Computed values

* F6 K2 Mo1 Na1 (Fm-3m), (210)-oriented surface, terminated by half a layer of K2F2 over NaMoF4, from the bulk band edges: r2SCAN+U electron affinity (EA) -0.03 eV
* Hf1 Pd4 Sb4 Ti2 (I-42m), (101)-oriented surface, terminated by half a layer of Sb over Pd, from the bulk band edges: HSE06 hybrid DFT electron affinity (EA) 3.80 eV
* Mg1 Te3 Zn2 (Cc), (010)-oriented surface, terminated by ZnTe over ZnTe, from the bulk band edges: r2SCAN+rVV10 electron affinity (EA) 3.51 eV
* thulium pentaphosphide (P2_1/m), (010)-oriented surface, terminated by TmP over P, from the bulk band edges: r2SCAN meta-GGA (remark: 4f levels left out) electron affinity (EA) 4.18 eV
* Ba2 Ca1 Te3 (P-3m1), (10-10)-oriented surface, terminated by BaTe over CaTe, from the bulk band edges: HSE06 hybrid DFT electron affinity (EA) 3.07 eV
* double perovskite Ca2FeSbO6, (001)-oriented surface, terminated by Ca2O2 over 2 O, from the bulk band edges: HSE06 hybrid DFT electron affinity (EA) 1.52 eV
* BaNbVO6 (P3), (10-10) surface, ending in half a plane of BaO2 over Nb, from the bulk band edges: r2SCAN meta-GGA electron affinity (EA) 3.67 eV
* O5 S1 Sn1 (C2/c), (100)-oriented surface, terminated by O over O and SnOS, from the bulk band edges: HSE06 hybrid DFT electron affinity (EA) 4.75 eV
* S2 Tb1 Tl1 (R-3m), (10-14)-oriented surface, terminated by S over TlTb, from the bulk band edges: r2SCAN+rVV10 (remark: 4f levels left out) electron affinity (EA) 2.58 eV
* Ga7 Te10 (R32), (01-12)-oriented surface, terminated by Ga over Ga and Te, from the bulk band edges: r2SCAN+rVV10 electron affinity (EA) 3.97 eV
* Bi6 Ca4 O13 (Amm2), (120)-oriented surface, terminated by 3 O over Ca, from the bulk band edges: r2SCAN meta-GGA electron affinity (EA) 3.18 eV
* O6 P2 Pd1 (Pmna), (210)-oriented surface, terminated by half a layer of O over PO, from the bulk band edges: HSE06 hybrid DFT electron affinity (EA) 5.21 eV
* As1 O6 Sb1 Zn1 (P-31c), (0001)-oriented surface, terminated by half a layer of Zn over 3 O, from the bulk band edges: HSE06 hybrid DFT electron affinity (EA) 5.06 eV
* inverse trirutile Cr2WO6, (110)-oriented surface, terminated by 3 O over Cr4W2O6, from the bulk band edges: r2SCAN+U electron affinity (EA) 5.41 eV
* As2 Ca1 Sr1 Zn1 (Cmc2_1), (100)-oriented surface, terminated by As2 Ca1 Sr1 Zn1 over As2 Ca1 Sr1 Zn1, from the bulk band edges: r2SCAN+rVV10 electron affinity (EA) 2.90 eV
* Co1 Cr4 Ni1 S8 (F-43m), (110)-oriented surface, terminated by half a layer of S over half a layer of Cr, half a layer of S and NiCoCr2S4, from the bulk band edges: HSE06 hybrid DFT electron affinity (EA) 4.92 eV
* ordered WSe1.5S0.5 (P-6m2), (0001)-oriented surface, terminated by Se over W, Se, Se, W, Se and Se, from the bulk band edges: HSE06 hybrid DFT electron affinity (EA) 4.33 eV
* α-uranium oxytetrafluoride, (10-10)-oriented surface, terminated by half a layer of F over 2 O, from the bulk band edges: r2SCAN meta-GGA electron affinity (EA) 7.48 eV
* Ag2GaAlSe4 (I-4), (101) surface, ending in Ag over Se, Ag, Se and Ga, from the bulk band edges: r2SCAN+rVV10 electron affinity (EA) 4.28 eV
* tetragonal double perovskite Sr2CdWO6, (001)-oriented surface, terminated by O over 2 Sr, from the bulk band edges: r2SCAN meta-GGA electron affinity (EA) 0.97 eV
* Rb2 S4 Zn3 (Ibam), (010)-oriented surface, terminated by Zn over 2 S, from the bulk band edges: HSE06 hybrid DFT electron affinity (EA) 2.05 eV
* Al2 Cu3 Ga1 Se6 (C2), (11-2)-oriented surface, terminated by 3 Se over Ga2Al, 3 Se and 3 Al, from the bulk band edges: HSE06 hybrid DFT electron affinity (EA) 3.95 eV
* I1 S8 Si2 Tb3 (C2/c), (20-1)-oriented surface, terminated by S over S and S, from the bulk band edges: HSE06 hybrid DFT (remark: 4f levels left out) electron affinity (EA) 3.85 eV
* MnAlSi (I4mm), (110) surface, ending in MnAlSi over MnAlSi, from the bulk band edges: HSE06 hybrid DFT electron affinity (EA) 2.84 eV